alpha-quartz SiO2 (P3221), B on Si's site next to C on Si's site, charge 0, C1 symmetry, local vibrational mode: the 5th highest of 6, in a phonon gap | DFT-r2SCAN | mode kinetic energy fraction on O at 1.38 Å from the defect's B: 0.27 | normalised kinetic energy distribution (KED) weight of the Si atom contributing more to the mode out of 2 nearby: 0.24 | KE(defect B)/KE(mode): 0.17 | fractional contribution to the mode's kinetic energy from the larger contributor of 2 oxygen atoms 1.36 Å from the defect's boron: 0.09 | mode kinetic energy fraction on the smaller contributor of 2 nearby Si atoms: 0.09 | fraction of the mode's kinetic energy on an O atom 1.36 Å from the defect's B (smaller fraction of 2 such atoms): 0.05
diamond cubic Si (Fd-3m, #227), substitutional oxygen impurity (OSi), charge +1, C2v symmetry, local vibrational mode: the highest of 2, an asymmetric Si-O-Si stretch | DFT-r2SCAN | KE(defect O)/KE(mode): 0.77 | squared amplitude of the normalised mass-weighted eigenvector on a Si atom 1.71 Å from the defect O, larger of 2 such values: 0.12 | mode KE fraction on one Si at 1.71 Å from defect O (lower of 2 values): 0.11 | angle of the mode eigenvector to a ⟨110⟩ axis at the defect's oxygen atom: 0 deg
4H-SiC (P63mc), interstitial N, 4H polytype, charge +1, C1 but nearly Cs symmetry, local vibrational mode: the 2nd highest of 3, mostly of atoms other than the defect's N | DFT-r2SCAN (remark: may lie within the host's longitudinal optical band) | kinetic energy fraction of the mode localized on a C neighbor at 1.32 Å from the defect N: 0.72 | normalised kinetic energy distribution (KED) weight of the Si atom contributing more to the mode out of 2 nearby: 0.11 | mode kinetic energy fraction on the smaller contributor of 2 nearby Si atoms: 0.11
baddeleyite-type HfO2, defect pair of a carbon substitutional on oxygen and a carbon substitutional on oxygen (CO–CO), charge -2, at a 4-fold site of O and a 3-fold site of O, C1 symmetry, local vibrational mode: the highest of 2, mainly a stretch of C-C | DFT-r2SCAN | fractional contribution to the mode's kinetic energy from the defect's other carbon atom: 0.59 | proportion of the vibrational mode's kinetic energy carried by one atom of the defect's carbon pair: 0.40